We ran DFT (r2SCAN) on tetragonal MoRu8 [I4/mmm, no. 139] and found that its K_0 is 325 GPa. We ran DFT-PBEsol on Ba5AuZn4 [P4/mmm] (-1.5% uniaxial strain along [100]) and found that its volume per atom is 31 Å^3/atom. We ran DFT (r2SCAN) on orthorhombic In7N2PAs4 [Imm2, no. 44] (at 1.5 GPa) and found that its volume per atom is 23 Å^3/atom. We ran GAM on hexagonal Zr6NiGe2 [P-62m, no. 189] and found that its heat of formation is -0.5 eV per atom. We ran hybrid DFT (HSE06) on delta-AuSn (+1.5% uniaxial strain along [0001]) and found that its DOS within ~0.2 eV of E_F is 0.299 states/eV per atom and its average v_F is 12.95 10⁵ m/s. When monoclinic molybdenum tetrabromide (MoBr4) [C2/m, no. 12] (+1.6% uniaxial strain along [001]) is calculated with hybrid DFT (HSE06), the net spin moment is 0.2 μB per atom. When monoclinic Mo3Hf2Ta3C8 [P2/m, no. 10] is calculated with DFT (r2SCAN), the lowest optical-branch frequency at the BZ center (negative for an imaginary mode) is -184.1 cm^-1. When monoclinic Mg2CdSn3O6 [Cm, no. 8] is calculated with DFT-PBEsol, the m_h* (harmonic average over directions) is 0.797 m_e. We ran WC on orthorhombic La2NiCu [Amm2, no. 38] (+6.75% shear strain between [100] and [001]) and found that its DOS within ~0.2 eV of E_F is 0.926 states/eV per atom, its average v_F is 2.798 10⁵ m/s, its E_strain is 4.591 meV atom⁻¹ and its shear stress τ is 1.174 GPa. We ran PBEsol+SOC on cubic Ru7Co [Fm-3m, no. 225] and found that its DOS within ~0.2 eV of E_F is 1.079 states/eV per atom. We ran MACE-MPA-0 (machine-learned potential) on tetragonal HfFeRhIn [P-42m, no. 111] and found that its K_0 is 145 GPa. We ran PET-OMat-S (machine-learned potential) on tetragonal TiMnCo6 [P4/mmm, no. 123] (+1.5% biaxial strain in the (001) plane) and found that its volume per atom is 11 Å^3/atom. We ran rev-vdW-DF2 on monoclinic TaSn3S2Se6 [P2/m, no. 10] and found that its heat of formation is -0.5 eV per atom. When La2ScGaO6 [C2/m] is calculated with r2SCAN+rVV10, the volume per atom is 12 Å^3/atom. We ran hybrid DFT (HSE06) on orthorhombic Hg2Cd3Se4Te [Imm2, no. 44] and found that its theoretical lowest direct band-gap energy E_dir is 0.572 eV. We ran revTPSS on tetragonal Ni6AlTe2 [I4mm, no. 107] (remark: doubtful: it includes the strain energy of another functional's geometry) and found that its heat of formation is -0.3 eV per atom. We ran DFT (r2SCAN) on rhombohedral Pb4SnSe5 [R-3m, no. 166] and found that its volume per atom is 29 Å^3/atom. We ran DFT-PBEsol on trigonal In2Al6N5As3 [P3m1, no. 156] and found that its volume per atom is 15 Å^3/atom. When stibnite antimony sulfide [Pnma, no. 62] is calculated with PBEsol+D3 (remark: doubtful: it includes the strain energy of another functional's geometry), the heat of formation is -0.5 eV per atom. Experimentally, Sb2S3 (Pnma) has a formation enthalpy of -36 kcal/mol, or -0.312 eV/atom (298 K). When niobium gallium carbide MAX phase (+0.8% uniaxial strain along [11-20]) is calculated with DFT-PBEsol, the theoretical electronic band gap is 0.0 eV. We ran DFT-PBEsol on Cs2CdSnTeSe3 [P21] and found that its electron effective mass is 0.75 m_e. We ran SevenNet-0 (machine-learned potential) on trigonal PtAg2CuIn2 [P3m1, no. 156] and found that its volume per atom is 18 Å^3/atom. We ran MACE-MPA-0 (machine-learned potential) on tetragonal neptunium diselenide (NpSe2) [P4/nmm, no. 129] and found that its volume per atom is 23 Å^3/atom. When monoclinic LaAlSe2 [Cm, no. 8] (at 3 GPa) is calculated with hybrid DFT (HSE06), the volume per atom is 24 Å^3/atom.